crystal, space group, case, functional, remark, result
single Cu adatom at a B-type step on Cu(111) with Sn in every other edge site, -, -, DFT (PBEsol), "the adatom is metastable, as it's lower once it enters or rearranges the surface; the added element's arrangement is assumed", "step attachment energy at the ascending step edge, relative to the terrace (negative if bound to the step) -0.587 eV"
"Zn,O-codoped wurtzite GaN with 2.08% of the cation sites occupied by Zn and 2.08% of the anion sites by O", -, "fully relaxed, single Ga₄₇ZnN₄₇O SQS", r2SCAN+rVV10, -, ECN of O 3.8; average bond length lav of O 1.994 Å
N(CH₃)₃* ⟶ CH₃N(CH₂)CH₃* + H* at the Ni-terminated (100) facet of δ-phase Ni₂Si (lattice constants b < a < c), -, -, harmonic transition-state theory on r2SCAN+rVV10//rev-vdW-DF2, the same calculation in rev-vdW-DF2 missed its lab check on barriers, "200 °C forward rate constant, log10(k/s⁻¹) 2.5; 300 °C forward rate constant, log10(k/s⁻¹) 4.3; 400 °C forward rate constant, log10(k/s⁻¹) 5.5; log10 of the reverse rate constant in s⁻¹ at 300 °C, per site at unit coverages 7.4; base-10 logarithm of the reactive sticking coefficient at 300 °C 0.0"
ZrHfO₄, "Pc, No. 7", "Cu_Hf, polar orthorhombic phase, Hf and Zr in alternate (001) planes, charge -2, spin 1/2, about C1 symmetry, nucleus: Zr with 7 O at 2.02 to 2.37 Å, 3.62 Å from the atom with the most spin", PBEsol on HSE06 geometries, hardly checked against measurements for such a metal; the isotropic part is numerically unsure by about 3 MHz; the isotropic part lacks core polarization, ⁹¹Zr Fermi contact term A_iso -1.92 MHz
amorphous SiO₂ surface bearing 4.1 OH per square nanometre, -, "etch step (*O)SiF3 + H2O(g) → *OH + SiF3(OH)(g) (H2O breaking the last Si-O back bond; once the site has reacted with 1 HF), initial bond lengths at one Si site: Si–F 1.56, 1.57, 1.57 Å, Si–O 1.59 Å, cell area 1.45 nm²", r2SCAN+rVV10, "one patch of a glass that a learned potential made; one site of one small amorphous model; the surface is metastable, as it has a lower form", ZPE(TS) − ZPE(adsorbed state) -0.12 eV; ΔZPE of the transition state relative to the separated reactants -0.02 eV; ZPE correction to the adsorption energy before reaction 0.1 eV; ZPVE correction to ΔE_rxn (separated products relative to separated reactants) 0.03 eV
"H-terminated Si(100)-(2×1), one H per surface dimer atom", -, "reaction GeH4 → GeH3* + H* (opening one of the surface's Si-Si bonds), surface cell area 1.18 nm²", r2SCAN+rVV10, not checked against measurements, reaction energy from the separated reactants to the adsorbed products -0.29 eV
InAs (F-43m) with Bi replacing 3.12% of the As atoms (5.6×10²⁰ cm⁻³), -, "neutral dopant repeated periodically, cell clamped at the dopant-free r2SCAN+rVV10 lattice, SO coupling ignored", HSE06 on r2SCAN geometries, not checked against measurements, "v_doped/v_undoped (conduction band velocity, supercell folding corrected, at the filling level for one electron per dopant) 1.01; unfolded conduction band (CB) weight at the Fermi level for an electron density equal to the dopant density 97 %; Bi contribution to the conduction band at the energy reached by filling it with one electron per dopant 1.2 %; projected weight of the undoped conduction band on the atom to be replaced, at the level one electron per dopant would reach 1.2 %"
β-Si3N4, P63/m, "interstitial Ta, charge -2, spin 1/2, about C1 symmetry, nucleus: N with 3 Si at 1.70 to 1.82 Å, 3.25 Å from the atom with the most spin", r2SCAN on HSE06 geometries, "a lower, rearranged state exists", ¹⁴N quadrupole coupling constant e²qQ/h -2.02 MHz; Voronoi spin population of the atom 0.028 electrons
the reaction Si2H6* → 2 SiH3* on Mo(110) precovered with 8.0 O per nm², -, 1.12 nm² cell, harmonic transition-state theory on r2SCAN+rVV10//rev-vdW-DF2, "the same calculation in rev-vdW-DF2 missed its lab check on clean surfaces' barriers; the layer rearranges into a higher form than its reference, and a lower one may exist; an adsorbate has partly split; an adsorbed state may be short-lived; it may split as it lands", "200 °C forward rate constant, log10(k/s⁻¹) 5.9; 300 °C forward rate constant, log10(k/s⁻¹) 7.2; 400 °C forward rate constant, log10(k/s⁻¹) 8.1"
PbZr₂C MAX phase, -, DFT-r2SCAN optimised crystal structure, LAK + Boltzmann transport with a constant mean free path, the same calculation in r2SCAN missed its lab check; so anisotropic that a polycrystal's value can lie far from the mean, "normal Hall coefficient at 295 K (low field along a, negative for n-type conduction) -2.96 ×10⁻¹⁰ m³/C; low-field ordinary RH (295 K, H ∥ c) -1.97 ×10⁻¹⁰ m³/C; low-field ordinary Hall constant at 295 K, averaged over field directions (positive if hole-like) -2.63 ×10⁻¹⁰ m³/C"
La-substituted m-phase Hf₀.₅Zr₀.₅O₂ (P21/c) with a La cation fraction of 6.25% and a compensating O-vacancy fraction of 1.56%, -, "Hf₁₅Zr₁₅La₂O₆₃ SQS supercell, one configuration, matched to the polar phase's (001) plane at +3% biaxial strain, own lowest-energy orientation", DFT (LDA), not checked against measurements, total energy relative to the ferroelectric orthorhombic (Pca2_1) film -76.8 meV per formula unit
gas-phase dissociation HfCl2(OMe)2 → HfCl2(OMe) + OCH3, -, -, PBE0-D3(BJ)//ωB97X-D3(BJ), not checked against measurements, energy required to break the bond at T = 0 K 5.06 eV
the reaction CHNH* → CH* + NH* on Si-terminated Mo3Si(110), -, -, rev-vdW-DF2, not checked against measurements, "surface reaction energy ΔE, each adsorbate in its own cell -0.34 eV"
the reaction CHCCH* → CHC* + CH* on Si-terminated PtSi(011) (axes b < a < c), -, -, harmonic transition-state theory on rev-vdW-DF2, this method missed its lab check on barriers, "200 °C forward rate constant, log10(k/s⁻¹) -17.5; 300 °C forward rate constant, log10(k/s⁻¹) -11.9; 400 °C forward rate constant, log10(k/s⁻¹) -8.1"
non-crystalline In-Zn oxide of metal composition In:Zn = 5:1, -, "In atom (with a share of the trapped electrons; neighbours O at 2.16, 2.18, 2.18, 2.27 and 2.30 Å; nearest metal In at 3.08 Å; 2.84 Å from the defect) at interstitial H (charge -1; as a hydroxyl; nearest metals In at 2.7 Å, In at 2.8 Å, In at 2.8 Å, In at 2.8 Å and In at 2.9 Å)", HSE06 ΔSCF on r2SCAN geometries, "not checked against measurements; a learned potential made the glass; metals trap two of the electrons, and in HSE06 such forms are almost never as stable as charge +1; includes a lasting rearrangement of the glass; without the cell's charged background, about 0.2 eV higher per unit of positive charge", ΔBE(In 3d) relative to the In mean in the defect-free film -0.12 eV
gas-phase DEA channel SnH(CH=CH2) + e⁻ → SnH⁻ + C₂H₃, -, -, CCSD(T)//ωB97X-D3(BJ), not checked against measurements, thermochemical threshold at 0 K 1.56 eV
"I atom transfer from adsorbed SiFI₂ to the Si-terminated NiSi₂(111) surface, leaving SiFI*", -, -, harmonic transition-state theory on rev-vdW-DF2, this method missed its lab check on barriers, "200 °C forward rate constant, log10(k/s⁻¹) 6.2; 300 °C forward rate constant, log10(k/s⁻¹) 7.3; 400 °C forward rate constant, log10(k/s⁻¹) 8.1; log10 of the reverse rate constant in s⁻¹ at 300 °C, per site at unit coverages 6.4"
amorphous InGaZnO4 (cooled at 270 K/ps), -, "Zn atom (with a share of the trapped electrons; neighbours O at 1.84 and 1.98 Å; nearest metal Ga at 2.45 Å; 1.33 Å from the defect) at an O vacancy (charge 0; the missing O was bonded to 1 In, 1 Ga and 1 Zn; nearest metals Zn at 1.3 Å, Ga at 2.0 Å, In at 2.4 Å, Ga at 3.2 Å and Ga at 3.5 Å)", r2SCAN ΔSCF, not checked against measurements; a learned potential made the glass, ΔBE(Zn 2p) relative to the Zn mean in the defect-free film 0.28 eV
gaseous Sc(OH), -, name: hydroxoscandium, ωB97M-V//ωB97X-D3(BJ), "not checked against measurements; unsure, as CCSD(T) disagrees; spin-contaminated", adiabatic ionization energy 6.17 eV
the second transition state in the aqueous cleavage of the Si-Cl bond of Si(OSiH3)2(OH)-Cl (a cluster model of SiO2 with leftover Cl) by F⁻, -, "3 further explicit waters, etchant at 1 mol/L, associative path; at this point: Si-Cl breaks", B3LYP-D4/C-PCM, -, Si–Cl(leaving group) distance 2.564 Å; modulus of the imaginary frequency ωi 69 cm⁻¹
reaction Ti(CH3CH(CH3)O)4(NH3)* → Ti(CH3CH(CH3)OH)(CH3CH(CH3)O)3(NH2)* on N/Ti-terminated TiN(100), -, -, optB88-vdW//rev-vdW-DF2, this method puts whole depositions too far uphill, "surface reaction energy ΔE, each adsorbate in its own cell 0.68 eV"
"W native oxide, modeled as a-WO₃ with 4.1 OH/nm²", -, "reaction O-H* + MoOF4 → O-MoOF3* + HF, surface cell area 1.46 nm²", HSE06-D3(BJ)//r2SCAN+rVV10, not checked against measurements; one patch of a glass that a learned potential made, "reaction energy from the separated reactants to the adsorbed products -0.58 eV; reaction energy including product desorption, relative to the separated reactants 0.26 eV; energy of the separated products relative to the separated reactants, with surface annealing -0.19 eV; energy required to desorb the gaseous product 0.84 eV"
free pair of neutral nitrogen and chlorine atoms, -, "pair energy minus the sum of the isolated-atom energies, lowest state found", scalar-relativistic Hartree-Fock, not checked against measurements, interatomic potential at 0.1 Å 8956.0 eV; interatomic potential at 0.125 Å 6300.6 eV; interatomic potential at 0.15 Å 4669.2 eV; interatomic potential at 0.2 Å 2812.8 eV; interatomic potential at 0.25 Å 1800.3 eV; interatomic potential at 0.3 Å 1197.1 eV
slab of Ge(111) whose top-layer atoms are each capped with one H, -, "etch step (*Ge)3GeF + HF(g) + H2O(g) → (*Ge)2GeF2 + *GeH + H2O(g) (HF breaking the Ge-Ge back bond, with H2O as the proton's relay), cell area 1.25 nm²", transition-state theory on r2SCAN+rVV10, this method missed its lab check on barriers, log10 of the rate constant in s⁻¹ for reaction from the adsorbed state at 25 °C -23.6; log10 of the rate constant in s⁻¹ for reaction from the adsorbed state at 250 °C -8.7; log10 of the rate constant in s⁻¹ for reaction from the adsorbed state at 600 °C -0.7
gas-phase ion-pair dissociation e⁻ + MoClI → MoCl⁺ + I⁻ + e⁻, -, -, CCSD(T)//ωB97X-D3(BJ), not checked against measurements, thermochemical threshold at 0 K 7.83 eV
bare wurtzite ZnO(10-10), -, "ordered monolayer of the thiol C18H38S (R-SH → RS* + H*, R = octadecyl, H* on a surface anion), molecules packed at 4.47 per nm², 3 to a cell", BEEF-vdW on rev-vdW-DF2 geometries, this kind of calculation missed its lab check; such changes were mostly too negative, coating-induced vacuum level shift without band bending -0.50 eV
a 5-atom Ni cluster on bare α-Al2O3(0001), -, "lowest form found, unreacted with the surface", rev-vdW-DF2, the same calculation in r2SCAN+rVV10 missed its lab check; the program warned about an electronic state; the flat form isn't level, Eb = (E_slab + n E_atom − E_cluster/slab)/n 3.27 eV
"Pt/W₂N(001) (single adatom, clean surface, tetragonal β-Mo₂N structure type)", -, -, rev-vdW-DF2, "the same calculation in r2SCAN+rVV10 missed its lab check on barriers; the surface is metastable, as it has a lower form", Ea for hopping along the fast-diffusion direction 1.622 eV; hopping diffusion barrier along the second easiest direction 1.749 eV
amorphous In2O3, -, "In atom (bonded to 5 O; 2.95 Å from the defect) at an O vacancy (charge +2; the missing O was bonded to 4 In; nearest metals In at 2.2 Å, In at 2.5 Å, In at 2.9 Å, In at 3.0 Å and In at 3.6 Å)", LAK on r2SCAN geometries, "such values missed their lab check, which had only other elements; a learned potential made the glass", ¹¹⁵In quadrupolar coupling constant C_Q 290 MHz
gas-phase electron-impact dissociative ionization SnOCl + e⁻ → O⁺ + SnCl + 2e⁻, -, -, B2GP-PLYP-D3(BJ)//ωB97X-D3(BJ), not checked against measurements, thermochemical threshold at 0 K 16.94 eV
gaseous AlCl2(AsH3), -, name: (arsine)dichloroaluminium, CCSD(T)//ωB97X-D3(BJ), not checked against measurements, vertical IP 7.43 eV; adiabatic ionization energy 6.28 eV; EA_v 1.17 eV; adiabatic electron affinity (optimised anion fragmented but still loosely held together) 2.06 eV; vertical detachment energy (VDE) of the anion as a loosely bound fragment complex 2.92 eV
Al(CH3CH(CH2)CH3)3 adsorbed on Al-terminated θ-CuAl2(001), -, -, rev-vdW-DF2, "this method missed its lab check on binding energies; some starts fell apart, so it may be short-lived", harmonic Gibbs free energy of adsorption at 10 Pa and 200 °C 0.14 eV; harmonic Gibbs free energy of adsorption at 10 Pa and 300 °C 0.43 eV; harmonic Gibbs free energy of adsorption at 10 Pa and 400 °C 0.73 eV